compound; symmetry; functional; Ir–O nearest-neighbor distance [Å]; Ir–F nearest-neighbor distance [Å]
monoclinic IrO2F; Cc; r2SCAN; 1.84; 2.05